## beta-Y2Si2O7 (C2/m)
HSE06+D3(BJ)-ATM results
calculated widest gap near the Fermi level: 6.523 eV
calculated gap between filled and empty levels: 6.523 eV

## ordered Ga0.125Al0.875As (P-4m2), Si substituting for Al (site 3 of 3), 1 in 14
r2SCAN+rVV10 results
calculated widest gap near the Fermi level: 1.647 eV
calculated gap between filled and empty levels: 0.000 eV

## ordered Ge1.5Si1.5N4 (Pm), Sb substituting for Ge (site 2 of 3), 1 in 6
PBEsol results
calculated widest gap near the Fermi level: 1.681 eV
calculated gap between filled and empty levels: 0.000 eV

## GaAlN2 (P3m1), neutral Ga-on-Al antisite (site 1 of 3), 48-atom cell
PBE results
calculated widest gap near the Fermi level: 2.427 eV
calculated gap between filled and empty levels: 2.427 eV